{"formula": "CH2CH(CH2)NH adsorbed on Al-terminated NiAl(100)", "xc": "rev-vdW-DF2", "shortest C-Al distance (adsorbate C, surface Al) [Å]": 2.03, "shortest N-Al distance (adsorbate N, surface Al) [Å]": 2.00, "d(C–C) in the adsorbate [Å]": 1.53, "C–N bond distance in the adsorbate [Å]": 1.53}